At the r²SCAN+D3(BJ) level, C₈H₂₀AsLiO₄ (No. 15) (pressurized to 3 GPa) (remark: without LO-TO splitting) shows an ω_max(Γ) of 3161 cm^-1.

According to PET-OMat-S (machine-learned potential), H₂LaO₄Yb (No. 6) ((100)-plane biaxial strain: -1.6%) has a V/N of 11.8 A^3/atom.

At the r2SCAN meta-GGA level, In₂Sn (No. 225) (remark: doubtful: differences from other cells or methods may come from unequal k-meshes, smearings or other settings; without LO-TO splitting) shows an ω_max(Γ) of 103 cm^-1.

According to HSE06 hybrid DFT, Fe₃MnNi₃Pt (No. 8) (shear strain of +3.6% between the [010] and [001] directions) (remark: not the ground state) has an average DOS within approximately ±0.2 eV of the Fermi level of 0.341 states/eV per atom, a spin polarization near E_F of -42.38 % and a maximum atom-resolved spin moment of 3.867 Bohr magnetons.